First-principles data

Crystal  Space group  Functional  Result
rhombohedral Ba1 Ir1 Na1  No. 166  r²SCAN  quadrupole coupling size (Ba) 40.0 MHz; highest NQR line (Ba) 20.0 MHz
CsLiPaSe3  Cmcm  r2SCAN+rVV10  electron effective mass 7.90 electron masses
tetragonal Ir2 Si2 Sm1  No. 129  r²SCAN  absorption of a small sphere in water (400 to 700 nm) 17 μm²/μm³; absorption of a small sphere in water (700 to 1350 nm) 6.4 μm²/μm³
RbY2InSe4  P-6m2  r2SCAN+rVV10  electron mass (in the ab plane) 0.51 m_e; electron mass (along c) 12 m_e
RbCd(CO3)F  P-6c2  r²SCAN  electrons per atom (filled shells, O 2p) 4.9; band centre from the valence band top (filled shells, O 2p) -2.93 eV; electrons per atom (filled shells, F 2p) 5.8; band centre from the valence band top (filled shells, F 2p) -2.42 eV
triclinic C14H28CdN2O12S2  No. 2  r2SCAN+rVV10  electron mass (at 6° from [1−10]) 0.91 m_e; electron mass (at 20° from [11−1]) 3.0 m_e; electron mass (at 15° from [101]) 5.9 m_e
monoclinic Cl7 K3 Th1  No. 8  r2SCAN+rVV10  field gradient Vzz (Th) 4.40 ×10²¹ V/m²; field gradient's asymmetry (Th) 0.09; quadrupole coupling size (Th) 331 MHz; highest NQR line (Th) 99.2 MHz
orthorhombic Si17 Y10  No. 44  r²SCAN  resistivity times mean free path along worst axis 48.9 ×10⁻¹⁶ Ω m²
monoclinic C6H13O3P  No. 11  r2SCAN+rVV10  electrons per atom (filled shells, C 2p) 3.1; band centre from the valence band top (filled shells, C 2p) -3.06 eV; electrons per atom (filled shells, H 1s) 0.7; band centre from the valence band top (filled shells, H 1s) -3.75 eV; electrons per atom (filled shells, P 3p) 1.3; band centre from the valence band top (filled shells, P 3p) -5.49 eV
Sr2FeO3  Immm  r2SCAN with spin–orbit coupling  magnetic anisotropy constant 0.013 MJ/m³; magnetic anisotropy energy 0.0075 meV per magnetic atom
C12H12O6P2  P21/c  r2SCAN+rVV10  volume 9.2 Å³ per atom
monoclinic Bi1 Sb1 Sn4 Te2  No. 10  r2SCAN+rVV10  states at the Fermi level per eV per atom of its element (Te 5s) 0.025; states at the Fermi level per eV per atom of its element (Te 5p) 0.58
triclinic Ag2 In1 Sn2  No. 2  r²SCAN  states at the Fermi level 0.30 per eV per atom
orthorhombic Mg1 S3 Sc2  No. 62  r²SCAN  mean Bader charge (Mg) 1.71 e; mean Bader charge (Sc) 1.63 e; mean Bader charge (S) -1.66 e
tetragonal As4 Cu1 Mg1 Si2  No. 82  r²SCAN  colour CIELAB (L*) 62; colour CIELAB (a*) -3; colour CIELAB (b*) -9; colour CIELAB (C*) 10
orthorhombic Zn1 Zr5  No. 65  r²SCAN  reflectance (450 nm) 56 %; reflectance (550 nm) 58 %; reflectance (633 nm) 62 %; reflectance (650 nm) 63 %
tetragonal ordered Sr0.8Ca0.2O  No. 87  HSE  calculated least direct gap 4.98 eV; calculated band gap with spin-orbit coupling 4.86 eV
FrLiMgTe2  I-4m2  r2SCAN+rVV10  electron density of states mass 0.39 m_e; effective density of conduction states at 300 K 6.1e+18 per cm³; distance to the next conduction band 0.45 eV; hole mass 2.0 m_e; hole density of states mass 5.7 m_e; effective density of valence states at 300 K 3.5e+20 per cm³
Pb2Pa2O7  Cmmm  r²SCAN  mean Bader basin volume (Pb) 21.7 Å³; mean Bader basin volume (Pa) 15.8 Å³; mean Bader basin volume (O) 13.6 Å³
NiRu3As8  P2/m  r²SCAN  interband ε2 (0.5 eV) 16; interband ε2 (0.75 eV) 12; interband ε2 (1 eV) 6.7; interband ε2 (1.25 eV) 7.7; interband ε2 (1.5 eV) 11; interband ε2 (2 eV) 13
ZrNiAl-type YPdAl  -  r²SCAN  formation energy -0.90 eV per atom
tetragonal F1 Mn1 P1 Sr1  No. 129  r²SCAN  gap slope with pressure -28.6 meV/GPa; calculated gap slope with log volume 1.78 eV; calculated least direct gap slope with log volume 1.56 eV; log moment slope with log volume 0.42; hydrostatic bulk modulus 62.2 GPa
tetragonal Ge4 La2 Pd3 Zn1  No. 115  r²SCAN  bulk modulus 109 GPa
tetragonal Ag2 Cd1 Se4 Sn1  No. 121  r2SCAN+rVV10  hole mass (in the ab plane) 0.62 m_e; hole mass (along c) 0.72 m_e